Q: What does SevenNet-0 (machine-learned potential) give for CoLa<sub>2</sub>O<sub>6</sub>Ru (Fm-3m)?
A: The average volume per atom is 12.4 Å³/atom.

Q: What does PET-OMAD-S (machine-learned potential) give for orthorhombic CuO<sub>2</sub>Sr ((001) in-plane biaxial strain of -1%)?
A: The average volume per atom is 13.8 Å³/atom.

Q: What does DFT-PBEsol give for AlC<sub>2</sub>V (P3m1) (-1% strain applied along the [0001] axis)?
A: The average volume per atom is 10.4 Å³/atom.

Q: What does MACE-MPA-0 (machine-learned potential) give for LuO<sub>6</sub>Y<sub>3</sub> (R3)?
A: The average volume per atom is 14.6 Å³/atom.